Calculated properties

Calculations on the (112) surface plane of WPtP (Pnma) with PBEsol yield a surface energy σ of 1.27 J m⁻².

Calculations on the (001) surface plane of Gd2Mn2Ni5Cu3 (Cmc2_1) with r2SCAN yield a surface energy σ of 1.63 J m⁻².

Calculations on the (102) surface plane of WTc3 (P4_2/mmc) with r2SCAN yield a surface energy σ of 2.97 J m⁻².

Calculations on the (21-31) surface plane of willemite (zinc silicate) with r2SCAN yield a surface energy σ of 1.08 J m⁻².

Calculations on the (001) surface of LiCuTe (I-4c2) with r2SCAN yield a surface energy σ of 0.33 J m⁻².

With r2SCAN, we obtain for the (111) surface plane of CaCu3O4 (Pm-3n) a surface energy σ of 1.26 J m⁻².

With r2SCAN, we obtain for the (11-20) surface plane of lead titanium oxide (R3m) (remark: may be polar) a surface energy σ of 2.65 J m⁻².

Calculations on the (001) surface of Sc2GaN3 (Cmc21) with r2SCAN yield a surface energy σ of 1.11 J m⁻².

Calculations on the (010) surface plane of Sc3TaN4 (Cmmm) with r2SCAN yield a surface energy σ of 1.54 J m⁻².

With r2SCAN+rVV10, we obtain for the (11-21) surface plane of Po2Te3 (P3_121) a surface energy σ of 0.33 J m⁻².

Calculations on the (02-21) surface plane of silver niobium oxide (R3c) with r2SCAN yield a surface energy σ of 0.87 J m⁻².

Calculations on the (10-13) surface plane of Sc4BeB3O2 (P-6m2) with r2SCAN yield a surface energy σ of 1.91 J m⁻².

With r2SCAN, we obtain for the (011) surface plane of Co2Pt (Immm) a surface energy σ of 2.02 J m⁻².

Calculations on the (1-10) surface plane of Ca4LaBiTa2O12 (P1) with r2SCAN yield a surface energy σ of 1.21 J m⁻².

Calculations on the (101) surface plane of Li2InAl (Pmma) with r2SCAN yield a surface energy σ of 0.59 J m⁻².

Calculations on the (110) surface plane of baddeleyite-type titania (P2_1/c) with r2SCAN yield a surface energy σ of 1.16 J m⁻². As measured, TiO2 (rutile, P42/mnm) has a mean surface energy of 2.2 J/m² (calorimetry).